When trigonal Li₂PtCl₆ [P-31m] is calculated with r2SCAN+rVV10, the mean atomic volume is 21.3 Å^3/atom.
When the (001) surface of Be(OH)2 [C2] is calculated with r2SCAN+rVV10, the VBM depth below vacuum is 6.78 eV.